Computed values

orthorhombic ordered In$_{0.8}$Al$_{0.2}$P$_{0.4}$Sb$_{0.6}$ (space group Imm2) was studied in DFT-r2SCAN, where its ΔH$_{f}$ equals -0.27 eV/atom.
Within r2SCAN+rVV10, monoclinic Mg$_{2}$MnIBr$_{5}$ (space group Cm) is found to have a ΔH$_{f}$ of -1.69 eV/atom.
Within DFT-r2SCAN, Ag2Nb2Se5S (space group Amm2) is found to have a ΔH$_{f}$ of -0.67 eV/atom.
BaSrBi2Cu2S6 (space group Amm2) was studied in optPBE-vdW, where its ΔH$_{f}$ equals -1.07 eV/atom.
hexagonal KPbP (space group P6$_{3}$mc) was studied in DFT-PBEsol, where its ΔH$_{f}$ equals -0.27 eV/atom.
orthorhombic Ga$_{4}$Al$_{2}$P$_{4}$SbAs (space group Cmmm) was studied in r2SCAN-L, where its ΔH$_{f}$ equals -0.02 eV/atom.
tetragonal BaAg$_{2}$Al$_{2}$ (space group P4/nmm) was studied in DFT-PBEsol, where its ΔH$_{f}$ equals -0.23 eV/atom.
Within DFT (LDA), hexagonal Zr$_{6}$MnSi$_{2}$ (space group P-62m) (remark: doubtful: it includes the strain energy of another functional's geometry) is found to have a ΔH$_{f}$ of -0.52 eV/atom.